First-principles data

GAM run on CoNi6Sb in P4/mmm, +0.5% biaxial strain in the (110) plane finished: computed band gap = 0.0 eV